Crystal, Symmetry, System, Method, Remark, Heat of formation [eV/atom], experiment
Pd3CoSe2Te2, P3m1, -, PBE, -, -0.23, -
GeInGaS₄, I4̄m2, -, PBE, -, -0.30, -
Zr₂NbCN₂, Cm, "Cm chemical order, 44% hetero-pairs", LDA, doubtful: it includes the strain energy of another functional's geometry, -1.36, -
YSc₂InN₄, Cmme, -, PBEsol, -, -1.41, -
AgSbS₂, R3̄m, -, PBE, -, -0.14, "AgSbS2 (phase not stated): formation enthalpy -103 kJ/mol (298 K, EMF)"
TiNbCN, R3m, -, SevenNet-l3i5 (machine-learned potential), -, -1.06, -
spinel MgLu₂Se₄, -, -, PW91, doubtful: it includes the strain energy of another functional's geometry, -1.73, -
ordered Mn₃P₀.₅As₁.₅, Cmc2₁, -, PBE, -, -0.22, -
Hf₂CAl, Imm2, -, WC, -, -0.30, -
Sr₃Ti₂SnO₉, P4/mmm, -, PBE, -, -2.81, -
ordered MoS₀.₂₅Te₁.₇₅, P3m1, -, SCAN, doubtful: it includes the strain energy of another functional's geometry, -0.32, -
stishovite (SiO₂), P4₂/mnm, -, LAK, doubtful: it includes the strain energy of another functional's geometry, -2.84, "formation enthalpy -874.4 kJ/mol (stishovite, 298 K)"